the reaction Rh(C2H4)2(Cp)* → Rh(C2H4)2* + (Cp)* on Rh(111) precovered with 10.2 O per nm², 1.57 nm² cell by harmonic transition-state theory on rev-vdW-DF2 (remark: this method missed its lab check on clean surfaces' barriers; the barrier may be too high, as the path starts above the reactants' lowest state; DFT didn't follow the whole path; may be too fast, as any rise to the separated fragments isn't counted) → base-10 logarithm of the reaction probability per incident gas molecule at 300 °C, if not blocked by the layer -8.0
reaction Ti(N(CH3)2)2Cl2* → Ti(N(CH3)2)Cl2* + N(CH3)2* on Al-terminated Al3Ti(110) precovered with 8.6 Cl per nm², surface cell area 1.4 nm² by harmonic transition-state theory on RPBE//rev-vdW-DF2 (remark: the surface itself rearranges; the program warned about an electronic state; may include a further rebuilding of the surface; the layer is metastable; only an estimate, as no saddle converged; may be too fast, as any rise to the separated fragments isn't counted) → base-10 logarithm of the reaction probability per incident gas molecule at 300 °C, if not blocked by the layer -32.0
reaction Ru(acac)2(CO)2* → Ru(acac)(CO)2* + acac* on Al-terminated RuAl(100) precovered with 1.9 acac per nm², 1.61 nm² cell, acac: acetylacetonate by harmonic transition-state theory on optB88-vdW//rev-vdW-DF2 (remark: the same calculation in rev-vdW-DF2 missed its lab check on clean surfaces' barriers; the barrier may be far too high, as the path may not begin at the reactant's lowest pose; any barrier to entering the layer is left out; may be too fast, as any rise to the separated fragments isn't counted) → base-10 logarithm of the reaction probability per incident gas molecule at 300 °C, if not blocked by the layer 0.0
the reaction Ir(acac)(CO)2* → Ir(CO)2* + acac* on Ir(211) precovered with 7.7 NH per nm², 1.82 nm² cell, acac: acetylacetonate by harmonic transition-state theory on optB88-vdW//rev-vdW-DF2 (remark: the same calculation in rev-vdW-DF2 missed its lab check on clean surfaces' barriers; may be too fast, as any rise to the separated fragments isn't counted) → base-10 logarithm of the reaction probability per incident gas molecule at 300 °C, if not blocked by the layer 0.0
the reaction Mo((CH3)3CN)2(N(CH3)2)2* → Mo(CH3C(CH2)(CH3)N)((CH3)3CN)(N(CH3)2)2* + H* on Mo(321) precovered with 5.4 Si per nm², 1.67 nm² cell by harmonic transition-state theory on RPBE//rev-vdW-DF2 (remark: may be too fast, as any rise to the separated fragments isn't counted) → base-10 logarithm of the reactive sticking coefficient at 300 °C -23.4
reaction NiCp(NO)* → Ni(NO)* + (Cp)* on Ni/Si-terminated NiSi(111) precovered with 5.2 CH3 per nm², surface cell area 1.16 nm² by harmonic transition-state theory on r2SCAN+rVV10//rev-vdW-DF2 (remark: the same calculation in rev-vdW-DF2 missed its lab check on clean surfaces' barriers; the layer rearranges into a higher form than its reference, and a lower one may exist; a lower path may have been missed; may be too fast, as any rise to the separated fragments isn't counted) → base-10 logarithm of the reaction probability per incident gas molecule at 300 °C, if not blocked by the layer -12.8
cleavage of adsorbed Si2H6 into 2 surface-bound SiH3 fragments on the (0001) surface of ruthenium already carrying 1.9 acetylacetonate groups per square nanometer, 1.59 nm² cell, acac: acetylacetonate by harmonic transition-state theory on optB88-vdW//rev-vdW-DF2 (remark: the same calculation in rev-vdW-DF2 missed its lab check on clean surfaces' barriers; the barrier may be too high, as the path starts above the reactants' lowest state; an earlier saddle may be higher) → base-10 logarithm of the reaction probability per incident gas molecule at 300 °C, if not blocked by the layer 0.0
MoBr4* → MoBr3* + Br* step on Si-terminated Mo3Si(110) at a N(CH3)2 precoverage of 3.7 nm⁻², surface cell area 1.35 nm² by harmonic transition-state theory on RPBE//rev-vdW-DF2 (remark: the layer rearranges into a higher form than its reference, and a lower one may exist; the search may have missed a lower arrangement of the layer; any barrier to entering the layer is left out; may be too fast, as any rise to the separated fragments isn't counted) → base-10 logarithm of the reaction probability per incident gas molecule at 300 °C, if not blocked by the layer -17.5
surface step SiH3N(CH3)2* → N(CH3)2* + SiH3* on Si-terminated C54-TiSi2(111) with a preadsorbed CH3 coverage of 8.8 nm⁻², surface cell area 1.36 nm² by harmonic transition-state theory on RPBE//rev-vdW-DF2 (remark: the barrier may be far too high, as the path may not begin at the reactant's lowest pose; the surface itself rearranges; the layer rearranges into a higher form than its reference, and a lower one may exist; may include a further rebuilding of the surface; the barrier may be far too high, as the top wasn't joined to the reactant; no saddle, as the path falls straight to the products; may be too fast, as any rise to the separated fragments isn't counted) → base-10 logarithm of the reaction probability per incident gas molecule at 300 °C, if not blocked by the layer -42.0
reaction Cu(P(CH3)3)(acac)* → Cu(acac)* + P(CH3)3* on Al-terminated θ-CuAl2(001) precovered with 1.6 acac per nm², 1.83 nm² cell, acac: acetylacetonate by harmonic transition-state theory on r2SCAN+rVV10//rev-vdW-DF2 (remark: the same calculation in rev-vdW-DF2 missed its lab check on clean surfaces' barriers; the saddle has no imaginary mode on a rigid slab; the surface itself rearranges; any barrier to entering the layer is left out; may be too fast, as any rise to the separated fragments isn't counted) → base-10 logarithm of the reaction probability per incident gas molecule at 300 °C, if not blocked by the layer 0.0
Al(CH3)2Cl* → Al(CH3)Cl* + CH3* on the (110) face of NiAl, Al/Ni-terminated, with 3.2 PF3 nm⁻² preadsorbed, surface cell area 0.94 nm² by harmonic transition-state theory on RPBE//rev-vdW-DF2 (remark: may be too fast, as any rise to the separated fragments isn't counted) → base-10 logarithm of the reaction probability per incident gas molecule at 300 °C, if not blocked by the layer -17.6
the reaction SiH2I2* → SiHI2* + H* on Si-terminated NbSi2(10-12) precovered with 3.9 N(CH3)2 per nm², 1.53 nm² cell by harmonic transition-state theory on rev-vdW-DF2 (remark: this method missed its lab check on clean surfaces' barriers; the surface itself rearranges; the layer rearranges into a higher form than its reference, and a lower one may exist; any barrier to entering the layer is left out; only an estimate, as no saddle converged) → base-10 logarithm of the reaction probability per incident gas molecule at 300 °C, if not blocked by the layer -6.0
reaction Co(iPr-amd)2* → Co(CH3CH(CH3)NC(CH3)NC(CH3)CH3)(iPr-amd)* + H* on Co/Si-terminated CoSi(100) precovered with 5.1 Cl per nm², 1.56 nm² cell, iPr-amd: N,N'-diisopropylacetamidinate by harmonic transition-state theory on rev-vdW-DF2 (remark: this method missed its lab check on clean surfaces' barriers; any barrier to entering the layer is left out; may be too fast, as any rise to the separated fragments isn't counted) → base-10 logarithm of the reaction probability per incident gas molecule at 300 °C, if not blocked by the layer -2.1
reaction AlCpI2* → AlCpI* + I* on Al/Rh-terminated RhAl(110) by harmonic transition-state theory on optB88-vdW//rev-vdW-DF2 (remark: the same calculation in rev-vdW-DF2 missed its lab check on barriers) → base-10 logarithm of the reactive sticking coefficient at 300 °C 0.0
splitting of adsorbed MoF6 into adsorbed MoF5 and one F adatom on the Si-terminated (112) face of tetragonal MoSi2 precovered with fluorine at an areal density of 7.3 atoms/nm², surface cell area 1.24 nm² by harmonic transition-state theory on optB88-vdW//rev-vdW-DF2 (remark: the same calculation in rev-vdW-DF2 missed its lab check on clean surfaces' barriers; the surface itself rearranges; the layer rearranges into a higher form than its reference, and a lower one may exist; may include a further rebuilding of the surface; any barrier to entering the layer is left out; the saddle is mainly another motion than the bond's breaking; may be too fast, as any rise to the separated fragments isn't counted) → base-10 logarithm of the reaction probability per incident gas molecule at 300 °C, if not blocked by the layer 0.0